compound, space group, expt., theory, remark, energy of formation [eV/atom]
ordered Mg1.5Zn0.5ScAu, P-4m2, -, r2SCAN, -, -0.52
BaSrMg2SiGe, Imm2, -, HSE06, -, -0.52
MgPtIn, F-43m, -, r2SCAN, -, -0.69
LiGaC, F-43m, -, PBEsol, doubtful: two programs disagree under PBEsol, 0.11
Ba2AuAl2, R-3m, -, r2SCAN, -, -0.44
MgCd4SSe4, Imm2, -, r2SCAN, -, -0.92
ordered In0.25Al0.5Ga0.25Te0.25Se0.75, Cm, -, r2SCAN+rVV10, doubtful: it includes the strain energy of another functional's geometry, -0.65
Si2GeS6, Fdd2, -, rSCAN, doubtful: it includes the strain energy of another functional's geometry, -0.65
KGaS2, I4/mcm, -, optB88-vdW, doubtful: it includes the strain energy of another functional's geometry, -1.18
Rb2NaLiTe2, P-4m2, -, PBEsol, -, -1.01
Ba2AlAsO6, Fm-3m, -, LDA, -, -2.75
Mg3PtGa3Ge2, P-62m, -, optB88-vdW, -, -0.36
VCr3, Fm-3m, -, PBEsol, -, -0.07
CsZnSb, P-6m2, -, r2SCAN, -, -0.51
ε-Fe2N-type V2C, -, V2C (phase not stated): formation enthalpy = -35.4 kcal/mol (298 K), PBEsol, -, -0.55
La2PdSn3, Cm, -, vdW-DF3-opt1, doubtful: it includes the strain energy of another functional's geometry, -0.80
Sc4RuCo, I422, -, PBEsol, -, -0.34
La3GdY4Bi4, C2/m, -, r2SCAN, -, -0.82
YSc3Al2N6, P2/m, -, HSE06, -, -1.58
CrFe4, I4/mmm, -, r2SCAN, doubtful, 0.09
Ag2CuPS4, I-4, -, r2SCAN+D3(BJ), -, -0.35
Cs2SeF2BrCl3, Fmm2, -, LDA, -, -1.72
InSnAs, F-43m, -, PBEsol, -, 0.21
Au5In, R32, -, HSE06, -, -0.10
HfIn3N4, Pm-3m, -, LDA, -, -0.59
ordered W0.5Mo0.5Si2C3, P3m1, -, LAK, doubtful: it includes the strain energy of another functional's geometry, 0.11
TaGe2, Fddd, -, PET-OMat-S (machine-learned potential), -, -0.23
TiRuRhSn, F-43m, -, r2SCAN, -, -0.63
ReRh2, Immm, -, WC, -, -0.13
ordered In2Si0.5Ge0.5STe2, Amm2, -, PBEsol, -, -0.20
CuC4N3, Ima2, -, r2SCAN+D4, doubtful: it includes the strain energy of another functional's geometry, 0.37
TaNi2Al, Fm-3m, -, r2SCAN, -, -0.47